Scandium diffusion via vacancies in cubic ZrN (Fm-3m, No. 225) (at a Zr lattice site with a paired Zr vacancy, rich limits bounded by the pure elements or by spontaneously forming vacancies, no competing compounds included) was studied in optB86b-vdW on r²SCAN geometries (remark: the same calculation in r2SCAN missed its lab check; diffusion in real samples may be far faster), where its diffusion activation energy at the equilibrium vacancy concentration under Zr-rich conditions equals 7.27 eV and its diffusion activation energy at the equilibrium vacancy concentration under N-rich conditions equals 4.45 eV.

Within r²SCAN molecular dynamics, one impact of a neutral 15 eV Ar atom on clean Si0.5Ge0.5(100)-p(2×2) surface with buckled dimers (incidence ⊥ surface, top-layer Ge 0.80 Å off the incident axis, another Ge 1.81 Å off it at depth 1.5 Å, slab T = 0 K, depth from the top host atom (+ below, − above)) (remark: one trajectory, not a mean) is found to have a distance from the projectile to the nearest atom at 1.3 fs of 3.87 Å, a distance from the projectile to the nearest atom at 8.9 fs of 3.24 Å, a distance from the projectile to the nearest atom at 16.7 fs of 2.62 Å, a distance from the projectile to the nearest atom at 24.8 fs of 2.05 Å, a distance from the projectile to the nearest atom at 34.8 fs of 1.73 Å and a distance from the projectile to the nearest atom at 37.2 fs of 1.77 Å.

Within ωB97M-V/C-PCM//B3LYP-D4, the SiH(OH)2-GeH3 + HF2⁻ + NH4⁺ reaction (aqueous, Si-Ge cleavage, SiGe cluster model) (associative route in 1 M pre-associated etchant with 3 extra explicit solvent waters) (remark: this method missed its lab check; in ωB97M-V/SMD it lies below a neighboring minimum, so is no barrier from that side) is found to have a free energy of the H-transfer transition state TS3 relative to the isolated reactants at 25 °C of 21.6 kJ mol⁻¹.

the ligand-exchange pathway from TaF5 + GeH4 to TaHF4 + GeH3F in the gas phase was studied in ωB97X-D3(BJ), where its new Ta–H bond length in the first product equals 1.75 Å, its Mayer bond order (MBO) of the newly formed Ta–H bond in the first product equals 0.98, its q_Hirshfeld(Ta) in product 1 equals 0.94 e, its r_Ge–F (new bond in product 2) equals 1.75 Å, its second-product Mayer bond order for the newly created Ge–F bond equals 0.92 and its Hirshfeld charge on Ge in the second product equals 0.41 e.

The band of the bend of NH bonded to three Ga (the higher in wavenumber of 2 such; one mode per cell) at the reacting site before the step N-H* + HfCl4 → N-HfCl3* + HCl on GaN(10-10), with one NH2 on each top Ga and one H on each top N (1.0 nm² cell) was studied in PBEsol (remark: not checked against measurements), where its out-of-plane IR intensity per cell equals 0.0 km/mol.

Within HSE06 at r²SCAN's lattice, the beryllium–phosphorus complex (BeSi–PSi) in 4H-SiC (4H polytype, charge 0, C1 symmetry, local vibrational mode: the 2nd highest of 3, mainly a stretch of C-Be, in a phonon gap) (remark: its lab check passed, but had no case like this) is found to have a harm. freq. of 713 1/cm.

Within G0W0@ωB97X-D3(BJ)//ωB97X-D3(BJ), gaseous ScH(tBu)2 (name: bis(tert-butyl)hydridoscandium) (remark: not checked against measurements) is found to have a negative of the energy of occupied level 1 relative to vacuum, counted from the highest, degenerate levels grouped of 7.6 eV, a negative of the energy of occupied level 2 relative to vacuum, counted from the highest, degenerate levels grouped of 7.7 eV, a negative of the energy of occupied level 3 relative to vacuum, counted from the highest, degenerate levels grouped of 9.0 eV, a negative of the energy of occupied level 4 relative to vacuum, counted from the highest, degenerate levels grouped of 11.7 eV, a negative of the energy of occupied level 5 relative to vacuum, counted from the highest, degenerate levels grouped of 12.0 eV and a negative of the energy of occupied level 6 relative to vacuum, counted from the highest, degenerate levels grouped of 13.3 eV.

antipolar orthorhombic (Pbca) Hf0.5Zr0.5O2 with Se on 6.25% of the anion sites (fully relaxed, single Hf16Zr16O60Se4 SQS) was studied in HSE06 on r²SCAN+rVV10 geometries (remark: not checked against measurements; the antipolar phase is strongly distorted), where its computed energy band gap (counting any defect levels) equals 2.53 eV.